Simulation summary

We ran PBE on V$_{\mathrm{N}}^{×}$ (site 3 of 4) in GaAl$_{5}$N$_{4}$As$_{2}$ [P3m1, no. 156] (36-atom cell) and found that its mean outward shift of the defect site's first shell of neighbours is -0.216 Å and its largest shift of a host atom is 0.716 Å.